First-principles data

the aqueous cleavage of the Si-P bond of Si(OH)3-PH2 (a cluster model of phosphorus-doped silicon) by HF2⁻, 3 further explicit waters, etchant at 1 mol/L, associative path by DLPNO-CCSD(T)/CBS//B3LYP-D4 plus ωB97M-V/SMD solvation (remark: this method missed its lab check; the change with temperature is unreliable) -> log₁₀(k_TST/s⁻¹) per bond (80 °C, [etchant] = 1 M) 4.3
cleavage of the Ge–H bond in the GeH(SiH3)2–H cluster model of SiGe by NH2O⁻ in aqueous solution, reactants plus 3 explicit H2O, etchant conc. 1 M, direct non-adduct route by ωB97M-V/C-PCM//B3LYP-D4 (remark: this method missed its lab check; the change with temperature is unreliable; ωB97M-V's barriers for Ge and SiGe are far above those from measured etch rates) -> log₁₀(k_TST/s⁻¹) per bond (80 °C, [etchant] = 1 M) -6.0
Ge-H bond oxidation by aqueous HO2⁻ (SiGe cluster model Ge(SiH3)2(OH)-H), oxidation in a single elementary step, 1 molar etchant, 3 more waters included explicitly by LC-ωPBE-D3(BJ)/SMD//B3LYP-D4 (remark: this method missed its lab check; the change with temperature is unreliable; ωB97M-V's barriers for Ge and SiGe are far above those from measured etch rates) -> log₁₀(k_TST/s⁻¹) per bond (80 °C, [etchant] = 1 M) -9.1
aqueous oxidation of the SiHF-Si back bond at an edge site of an H-capped Si10 cluster modelling silicon (100), by H2O2 with NH3, 3 more explicit waters, c(etchant) = 1 mol/L, etchant preassembled, oxidation in multiple steps by ωB97M-V/C-PCM//B3LYP-D4 (remark: this method missed its lab check; the change with temperature is unreliable) -> common logarithm of the transition-state theory (TST) rate per bond per second with 1 molar pre-associated etchant at 80 °C 6.8
reaction of H3PO4 with ZrF3–OZr(OH)3 (model compound for ZrO2) that cleaves the Zr–O linkage in aqueous solution, 3 additional explicit H₂O, etchant at 1 mol L⁻¹, path starting with binding of the new group at the metal center by r2SCAN-D4/SMD//B3LYP-D4 (remark: this method missed its lab check; the change with temperature is unreliable; the metal has fewer neighbors than in many solids, so may react far more easily than its film; the metal may hold too few waters; ωB97M-V's barriers on metals are below measured ones; forms with a further bridge, which can be much lower, were left out) -> log₁₀(k_TST/s⁻¹) per bond (80 °C, [etchant] = 1 M) 6.3, log₁₀(k_TST/s⁻¹) per bond (160 °C, [etchant] = 1 M) 7.6
reaction in which HO2⁻ in water oxidizes the silicon–silicon bond of the Si model cluster Si(SiH3)F2-SiH3, microsolvated by 4 additional H2O, c(etchant) = 1 mol/L, oxidation in multiple steps by PBE0-D3(BJ)/SMD//B3LYP-D4 (remark: this method missed its lab check; the change with temperature is unreliable; a deeper minimum may come first, from which it would be higher) -> log₁₀(k_TST/s⁻¹) per bond (80 °C, [etchant] = 1 M) 8.0
the aqueous cleavage of the Si-P bond of SiH2(OH)-PH2 (a cluster model of phosphorus-doped silicon) by F⁻ with NH4⁺, 3 further explicit waters, etchant at 1 mol/L, its parts already together, associative path by PBE0-D3(BJ)/SMD//B3LYP-D4 (remark: this method missed its lab check; the change with temperature is unreliable) -> common logarithm of the transition-state theory (TST) rate per bond per second with 1 molar pre-associated etchant at 80 °C 4.8
H3PO4-induced Ge–O bond rupture in the germanium model cluster GeH(GeH3)2–OH in aqueous media, 3 extra explicit H2O, [etchant] = 1 M, associative pathway by ωB97M-V/C-PCM//B3LYP-D4 (remark: this method missed its lab check; the change with temperature is unreliable; rough, as its top isn't a saddle) -> log₁₀(k_TST/s⁻¹) per bond (80 °C, [etchant] = 1 M) 0.7, log₁₀(k_TST/s⁻¹) per bond (160 °C, [etchant] = 1 M) 1.2
aqueous etch step in which water, assisted by H3PO4, cleaves the Si-Si bond of the Si cluster model SiHF2-SiH3, 3 extra explicit H2O, [etchant] = 1 M, associative pathway by r2SCAN-D4/SMD//B3LYP-D4 (remark: this method missed its lab check; the change with temperature is unreliable) -> log₁₀(k_TST/s⁻¹) per bond (80 °C, [etchant] = 1 M) -1.9, log₁₀(k_TST/s⁻¹) per bond (160 °C, [etchant] = 1 M) -1.1
Si-N bond scission by aqueous NH3 in SiF3-NHSiH3 (a model cluster for Si3N4), 3 extra explicit H2O, [etchant] = 1 M, associative pathway by ωB97M-V/C-PCM//B3LYP-D4 (remark: this method missed its lab check; the change with temperature is unreliable; ωB97M-V's Si-N barriers are far below those from measured etch rates) -> log₁₀(k_TST/s⁻¹) per bond (80 °C, [etchant] = 1 M) 6.0
the aqueous cleavage of the Ge-O bond of Ge(OGeH3)(OH)2-OGeH3 (a cluster model of GeO2) by HF with H3O⁺, 3 further explicit waters, etchant at 1 mol/L, its parts already together, associative path by ωB97M-V/C-PCM//B3LYP-D4 (remark: this method missed its lab check; the change with temperature is unreliable) -> common logarithm of the transition-state theory (TST) rate per bond per second with 1 molar pre-associated etchant at 80 °C 5.5
reaction in water of the OH⁻ anion with the silicon nitride model compound Si(OH)3-NHSiH3 to break the Si–N bond, 4 extra explicit H2O, [etchant] = 1 M, associative pathway by ωB97M-V/C-PCM//B3LYP-D4 (remark: this method missed its lab check; the change with temperature is unreliable; ωB97M-V's Si-N barriers are far below those from measured etch rates) -> log₁₀(k_TST/s⁻¹) per bond (80 °C, [etchant] = 1 M) 3.5
reaction of HF with Si(GeH3)(OH)2–GeH3 (model compound for SiGe) that cleaves the Si–Ge linkage in aqueous solution, no extra explicit H2O, [etchant] = 1 M, direct route, no adduct by PBE0-D3(BJ)/SMD//B3LYP-D4 (remark: this method missed its lab check; the change with temperature is unreliable; ωB97M-V's barriers for Ge and SiGe are far above those from measured etch rates) -> log₁₀(k_TST/s⁻¹) per bond (80 °C, [etchant] = 1 M) -10.7
the aqueous cleavage of the In-N bond of InF2(H2O)-NHIn(OH)2(H2O) (a cluster model of InN) by F⁻, 3 further explicit waters, etchant at 1 mol/L, a path on which the metal first binds the new group by ωB97M-V/C-PCM//B3LYP-D4 (remark: this method missed its lab check; the change with temperature is unreliable; the metal has fewer neighbors than in many solids, so may react far more easily than its film; the metal may hold too few waters; ωB97M-V's barriers on metals are below measured ones; forms with a further bridge, which can be much lower, were left out) -> log₁₀(k_TST/s⁻¹) per bond (80 °C, [etchant] = 1 M) 1.1
Si–H bond of the SiGe model cluster SiH(GeH3)2–H oxidized by aqueous CH3C(O)OOH in the presence of HF, extra explicit H2O: 3, etchant: 1 M and preassociated, oxidation: single-step by ωB97M-V/C-PCM//B3LYP-D4 (remark: this method missed its lab check; the change with temperature is unreliable) -> common logarithm of the transition-state theory (TST) rate per bond per second with 1 molar pre-associated etchant at 80 °C -10.1
the aqueous oxidation of the Ga-Sb bond of GaCl2(H2O)-SbH2 (a cluster model of GaSb) by Br2, 3 further explicit waters, etchant at 1 mol/L, multistep oxidation by r2SCAN-D4/SMD//B3LYP-D4 (remark: this method missed its lab check; the change with temperature is unreliable; a deeper minimum may come first, from which it would be higher; rough, as its top isn't a saddle; the metal has fewer neighbors than in many solids, so may react far more easily than its film; the metal may hold too few waters; ωB97M-V's barriers on metals are below measured ones) -> log₁₀(k_TST/s⁻¹) per bond (80 °C, [etchant] = 1 M) 10.0
aqueous acid attack by H3O⁺ on cluster-modeled TiO2 (Ti(OH)3-OTi(OH)3) with hydrolytic Ti-O bond rupture, +1 explicit H2O, [etchant] = 1 M, hydrolytic route by PBE0-D3(BJ)/SMD//B3LYP-D4 (remark: this method missed its lab check; the change with temperature is unreliable; the metal has fewer neighbors than in many solids, so may react far more easily than its film; the metal may hold too few waters; with so few waters the barrier may be far off; ωB97M-V's barriers on metals are below measured ones; forms with a further bridge, which can be much lower, were left out) -> log₁₀(k_TST/s⁻¹) per bond (80 °C, [etchant] = 1 M) 5.1, log₁₀(k_TST/s⁻¹) per bond (160 °C, [etchant] = 1 M) 5.7
the aqueous cleavage of the Si-N bond of Si(NHSiH3)(OH)2-NHSiH3 (a cluster model of silicon nitride) by HO2⁻ (keeping its O-O bond), 3 further explicit waters, etchant at 1 mol/L, associative path by ωB97M-V/C-PCM//B3LYP-D4 (remark: this method missed its lab check; the change with temperature is unreliable; ωB97M-V's Si-N barriers are far below those from measured etch rates) -> log₁₀(k_TST/s⁻¹) per bond (80 °C, [etchant] = 1 M) 3.6
the aqueous cleavage of the Si-H bond of Si(SiH3)3-H (a cluster model of silicon) by OH⁻, 4 further explicit waters, etchant at 1 mol/L, associative path by r2SCAN-D4/SMD//B3LYP-D4 (remark: this method missed its lab check; the change with temperature is unreliable) -> log₁₀(k_TST/s⁻¹) per bond (80 °C, [etchant] = 1 M) 1.8
the aqueous oxidation of the Si-As bond of SiH2(OH)-AsH2 (a cluster model of arsenic-doped silicon) by H2O2 with HF, 3 further explicit waters, etchant at 1 mol/L, its parts already together, multistep oxidation by ωB97M-V/C-PCM//B3LYP-D4 (remark: this method missed its lab check; the change with temperature is unreliable) -> common logarithm of the transition-state theory (TST) rate per bond per second with 1 molar pre-associated etchant at 80 °C -0.9
the aqueous cleavage of the In-N bond of In(OH)F(H2O)-NHIn(OH)2(H2O) (a cluster model of InN) by F⁻, 3 further explicit waters, etchant at 1 mol/L, a path on which the metal first binds the new group by ωB97M-V/C-PCM//B3LYP-D4 (remark: this method missed its lab check; the change with temperature is unreliable; the metal has fewer neighbors than in many solids, so may react far more easily than its film; the metal may hold too few waters; ωB97M-V's barriers on metals are below measured ones; forms with a further bridge, which can be much lower, were left out) -> log₁₀(k_TST/s⁻¹) per bond (80 °C, [etchant] = 1 M) 1.4
the aqueous oxidation of the Si-Ge bond of SiH2(OH)-GeH3 (a cluster model of SiGe) by ClO⁻, 3 further explicit waters, etchant at 1 mol/L, one-step oxidation by LC-ωPBE-D3(BJ)/SMD//B3LYP-D4 (remark: this method missed its lab check; the change with temperature is unreliable; only the oxidant's O transfer was searched, and its Cl transfer may be much faster; ωB97M-V's barriers for Ge and SiGe are far above those from measured etch rates) -> log₁₀(k_TST/s⁻¹) per bond (80 °C, [etchant] = 1 M) 5.1
the aqueous cleavage of the W-O bond of WO2(OH)-OWO2OH (a cluster model of WO3) by acid hydrolysis with H3O⁺, 1 further explicit water, etchant at 1 mol/L, hydrolysis by ωB97M-V/C-PCM//B3LYP-D4 (remark: this method missed its lab check; the change with temperature is unreliable; rough, as its top isn't a saddle; the metal has fewer neighbors than in many solids, so may react far more easily than its film; the metal may hold too few waters; with so few waters the barrier may be far off; ωB97M-V's barriers on metals are below measured ones; forms with a further bridge, which can be much lower, were left out) -> log₁₀(k_TST/s⁻¹) per bond (80 °C, [etchant] = 1 M) 2.3, log₁₀(k_TST/s⁻¹) per bond (160 °C, [etchant] = 1 M) 3.5
aqueous cleavage of the Si-B bond of SiH2(OH)-BH3⁻ (a cluster model of boron-doped silicon) by OH⁻ with N(CH3)4⁺, 3 extra explicit H2O, [preassociated etchant] = 1 M, direct route, no adduct by ωB97M-V/C-PCM//B3LYP-D4 (remark: this method missed its lab check; the change with temperature is unreliable) -> common logarithm of the transition-state theory (TST) rate per bond per second with 1 molar pre-associated etchant at 80 °C -10.3